Calculated properties

[DFT (r2SCAN)] Cu3Au2Sn (space group C2): mean distance from Cu to its 12 nearest neighbours = 2.792 Å
[DFT (r2SCAN)] AuCu2Co2Hf3 (space group #40): mean distance from Cu to its 12 nearest neighbours = 2.863 Å